First-principles data

With DFT (PBEsol), we obtain for BaMg2AgZn (I4mm, no. 107) a volume of 25.4 Å³ per atom.
Calculations on Fe2AlSi (P4/mmm, no. 123) with HSE06 hybrid DFT yield a bulk modulus of 239 GPa.
Calculations on Mg2Ru3In (Cmmm, no. 65) with BEEF-vdW yield a formation energy of 0.16 eV per atom.
With PET-OMat-S (machine-learned potential), we obtain for LuZr2N3 (P-3m1, no. 164) a bulk modulus of 215 GPa.
Calculations on Ac2NTeI (C2/m, no. 12) with r2SCAN+D3(BJ) yield a volume of 34.2 Å³ per atom.
Calculations on lanthanum dibromide (R3m, no. 160) (under biaxial strain of +2.4% in the (0001) plane) with rVV10 (remark: doubtful: the average over energy may be far from the value at the Fermi level itself, and can even change the other way) yield a density of states within about 0.2 eV of the Fermi level of 1.565 states/eV per atom.
With r2SCAN meta-GGA, we obtain for niobium monoxide (Pm-3m, no. 221) an electron-phonon coupling constant λ of 0.519 and an electrons' mean free path at 300 K of 8.144 nm.
Calculations on Mg2PN3 (Cmc21) (+2% biaxial strain in the (100) plane, other dimensions held) with DFT (PBEsol) yield an energy relative to the unstrained cell of 9.175 meV/atom and a mean in-plane stress, positive in tension of 6.538 GPa.
Calculations on Al4C2SSe (I-4, no. 82) with DFT (PBEsol) yield a bulk modulus of 111 GPa.
Calculations on Ti2HfMoC4 (P2/m) with r2SCAN meta-GGA yield a computed band gap of 0.00 eV.
With r2SCAN meta-GGA, we obtain for LiCd2GaO4 (I-42m, no. 121) a lowest optical phonon at the zone centre (negative if imaginary) of 108.2 cm⁻¹.
Calculations on KRbNa2Se2 (P4mm, no. 99) with DFT (PBEsol) (remark: without LO-TO splitting) yield a highest zone-center phonon frequency of 202 cm⁻¹.
With HSE06 hybrid DFT, we obtain for W6AlGe (Pm-3, no. 200) a formation energy of 0.04 eV per atom.
Calculations on RbGaPH (P63mc, no. 186) with r2SCAN meta-GGA yield a computed smallest direct gap of 2.209 eV.
With MS1, we obtain for BeHg4S5 (I-4, no. 82) a formation energy of -0.31 eV per atom.
With HSE06+D3, we obtain for CdI2-type hafnium diselenide (sheared by +1.5% between the [1-100] and [0001] axes) a mean distance to the nearest neighbour of 2.660 Å, a shortest distance from Se to its first shell of neighbours of 2.660 Å and a longest distance from Se to its first shell of neighbours of 2.660 Å.
With vdW-DF-cx, we obtain for BaLaTe2 (R-3m) (-1% biaxial strain in the (0001) plane) a computed band gap of 0.00 eV.
With PET-OMAD-S (machine-learned potential), we obtain for Ca2Pd3Sn2 (R3m) a formation energy of -0.73 eV per atom.
With r2SCAN meta-GGA, we obtain for Nb4B2SnTe (P-6m2, no. 187) (ε_[11-20] = -1.2%, uniaxial) a volume of 16.6 Å³ per atom.
With DFT (PBEsol), we obtain for Zn2HfO4 (Imma, no. 74) a volume of 11.7 Å³ per atom.
With DFT (PBEsol), we obtain for Li4Sr3SnPbN6 (Cm, no. 8) (lattice parameters set to Li4Sr3SnGeN6 values) a lowest optical phonon at the zone centre (negative if imaginary) of -27.13 cm⁻¹.
With DFT (PBEsol), we obtain for In3PAs2 (Imm2, no. 44) a formation energy of -0.20 eV per atom.
With SOGGA11, we obtain for In2GaN3 (Pm) a volume of 14.2 Å³ per atom.
Calculations on Cd3Mg3Se5Te (P3m1) with GW (G₀W₀@HSE06) yield a computed smallest direct gap of 2.384 eV.